Computed values

Crystal, Space group, Method, Result
Ba3FeSn2O9, "P-3m1, trigonal", r2SCAN+U, magnetisation 0.23 T; spin polarisation at Fermi level 97 %
CsIrTe2, "R3m, rhombohedral", r2SCAN+rVV10, formation energy -0.63 eV per atom
InMoO4, "Cmmm, orthorhombic", r2SCAN+U, bulk modulus 209 GPa
Sc4HfAl2, "R-3m, rhombohedral", r2SCAN, quadrupole coupling size (Al) 2.31 MHz; highest NQR line (Al) 0.694 MHz
Fe3Al, "Immm, orthorhombic", r2SCAN, field gradient Vzz (Al) 1.03 ×10²¹ V/m²; field gradient's asymmetry (Al) 0.25; quadrupole coupling size (Al) 3.64 MHz; highest NQR line (Al) 1.08 MHz
freieslebenite AgPbSbS3, -, r2SCAN shifted to the HSE06 gap + spin-orbit coupling, refractive index at 589 nm (at 11° from a) 3.82; refractive index at 589 nm (at 14° from c) 4.11; refractive index at 589 nm (along b) 4.25
Sc5SnBi4, "I4/m, tetragonal", r2SCAN+rVV10, permittivity at 633 nm (ε1) 7.6; permittivity at 633 nm (ε2) 15
Y2Ru5SnB2, P4/mbm, r2SCAN, "electrons per atom (filled shells, Y 4d) 2.0; band centre from the Fermi level (filled shells, Y 4d) -2.44 eV; electrons per atom (filled shells, Ru 4d) 7.4; band centre from the Fermi level (filled shells, Ru 4d) -2.11 eV; electrons per atom (filled shells, Sn 5s) 1.2; band centre from the Fermi level (filled shells, Sn 5s) -8.20 eV"